DFT results

| formula | symmetry | system | functional | remark | result |
|---|---|---|---|---|---|
| BaScCuSe3 | P21/m | (010) surface, 8.0 Å film | r2SCAN meta-GGA | - | ionization potential 4.84 eV |
| La6Rh2CoPt | R3 | neutral V_{Rh} (next to 1 Co and 6 La), 30 atoms per supercell | DFT (PBEsol) | - | density of states within about 0.4 eV of the Fermi energy 0.823 states/eV per atom |
| Nb4Mo5 | I4/mmm | - | mBEEF | - | density of states within about 0.4 eV of the Fermi energy 0.587 states/eV per atom |
| silica | C2/m | C_{O} (site 8 of 8), 1/24 substitution | HSE06 hybrid DFT | - | unit-cell edge length a 10.28 Å; b 15.35 Å; c 8.948 Å; avg. dopant–NN distance (2 neighbors) 1.794 Å; ΔV_atom/V_atom 0.659 % |
| Sb4Se3Te3 | - | Si_{Sb} (site 2 of 4) in a sheet, 1/8 substitution | DFT (PBEsol) | doubtful: the moment doesn't fit the electron count, so bands are partly filled on this k-mesh | net spin magnetisation per cell 0.778 μB; maximum local spin moment 0.108 μB |
| MgPb2Sn2Se5(100) slab | Imm2 | d_slab = 8.3 Å | BLYP | doubtful: it includes the strain energy of another functional's geometry | specific surface energy 0.06 J/m^2 |
| Ru3Co6Cu5 | P3m1 | Ag substituting for Ru (site 2 of 3), 11.1% Ag | DFT (PBEsol) | - | density of states within about 0.4 eV of the Fermi energy 0.940 states/eV per atom; near-E_F spin polarization -23.17 %; maximum local spin moment 1.636 μB |
| In7PAs4Sb2 | P1 | neutral P-on-As antisite (site 3 of 4), 28-atom cell | HSE06 hybrid DFT | - | theoretical occupied-unoccupied gap 0.092 eV |
| GaAl2As2Sb | P1 | neutral Ga_{As} (site 2 of 4), 48 atoms per supercell | r2SCAN meta-GGA | doubtful: the moment doesn't fit the electron count, so bands are partly filled on this k-mesh | net spin magnetisation per cell 0.501 μB; maximum local spin moment 0.078 μB |
| CaMgLaAg(110) slab | P4mm | d_slab = 10.6 Å | HISS+SOC | - | work function Φ 3.02 eV |
| YMn2PN | Cmcm | - | PBEsol+DMFT | - | max. long-lived d moment (PM state) 2.004 μB; largest instantaneous d-shell magnetic moment 2.701 μB |
| Pd5Au(100) slab | C2/m | d_slab = 9.0 Å | AM05 | doubtful: it includes the strain energy of another functional's geometry | specific surface energy 1.64 J/m^2 |
| VAu | P4/nmm | neutral Vac_{V}, 32 atoms per supercell | DFT (PBEsol) | - | density of states within about 0.4 eV of the Fermi energy 1.067 states/eV per atom |
| HfZrS2Te2 | - | sheet | r2SCAN meta-GGA | - | unit-cell edge length a 3.816 Å; b 6.607 Å; height difference Δz between the highest and lowest atoms 3.759 Å |
| Ti3Ta2C4 | C2/m | - | r2SCAN meta-GGA | - | shortest interatomic distance 2.096 Å |
| TaTe3 | P21/m | neutral Te vacancy (site 5 of 6), 32-atom cell | N12 | - | maximum local spin moment 0.000 μB |
| Hf6Sn2Ge | P-62m | - | HSE06 hybrid DFT | - | density of states within about 0.2 eV of the Fermi energy 0.280 states/eV per atom |
| C15 YbFe2 | Fd-3m | - | HSE06 hybrid DFT | - | density of states within about 0.4 eV of the Fermi energy 0.833 states/eV per atom; near-E_F spin polarization -76.06 %; maximum local spin moment 2.738 μB |
| Sc3MnS6 | R3 | Zr substituting for Sc (site 1 of 3), 1 in 9 | r2SCAN meta-GGA | - | density of states within about 0.4 eV of the Fermi energy 0.228 states/eV per atom; near-E_F spin polarization 98.43 %; net spin magnetisation per cell 13 μB; maximum local spin moment 4.287 μB |
| Ta3B4 | Immm | Pb substituting for Ta (7-fold site), 1 in 15 | BEEF-vdW | - | density of states within about 0.4 eV of the Fermi energy 0.285 states/eV per atom |
| KPbIrH6 | P3m1 | - | MACE-MPA-0+D3(BJ) (machine-learned potential) | - | E_f -0.21 eV/atom |
| Ga4NP2Sb(11-20) slab | P3m1 | d_slab = 3.8 Å | HSE06 hybrid DFT | - | ionization potential 5.88 eV |
| Sr4As3PF4 | Cm | - | PET-MAD-S 1.6 (machine-learned potential) | - | VRH shear modulus G 22.89 GPa; polycrystalline Young's modulus (Hill) 60.47 GPa; largest normal-mode wavenumber at the simulation cell's Brillouin-zone center 335.3 cm^-1; mixing enthalpy with respect to Cmcm SrAsF and Cmcm SrPF 1.183 meV atom⁻¹; polycrystalline Poisson's ratio ν (Hill average) 0.321; longitudinal wave speed c_L in a polycrystal 4.342 km/s |
| Mn7VB8 | C2 | pair in the close arrangement | HSE06 hybrid DFT | doubtful: it includes the strain energy of another functional's geometry | binding energy E_b of the defect pair (negative for attraction) -0.168 eV |
| NbV4W5(110) slab | P4/mmm | d_slab = 6.5 Å | r2SCAN+SOC | - | theoretical VBM–CBM gap 0.00 eV |
| ScSiSe3 | R-3 | 2D slab, 2-layer stack | HSE12 | - | electron band mass 0.47 m_e |
| MgPbSe2 | R3m | - | r2SCAN+rVV10 | - | average volume per atom 24.6 Å³ per atom |
| RuAgCu2 | - | thin (11-20)-oriented layer, approx. thickness 8 Å, Pt instead of the outermost Ag | DFT (PBEsol) | - | density of states within about 0.2 eV of the Fermi energy 0.828 states/eV per atom |
| Hf2TiS5Se | Cm | 2D slab, 2-layer stack | HSE06+D3 | - | theoretical VBM–CBM gap 1.27 eV |
| La2MnRh3Sb4 | C222 | - | PBEsol+DMFT | - | max. long-lived d moment (PM state) 3.523 μB; largest instantaneous d-shell magnetic moment 3.665 μB |
| Mn2Co3Al(010) slab | Cmmm | d_slab = 5.9 Å | optB88-vdW | doubtful: it includes the strain energy of another functional's geometry | specific surface energy 2.97 J/m^2 |
| Co3PtNi2Cu2Al8 | I4mm | - | MACE-MPA-0 (machine-learned potential) | - | v_t (polycrystal) 3.153 km/s; Debye temperature from elastic wave velocities 453.8 K |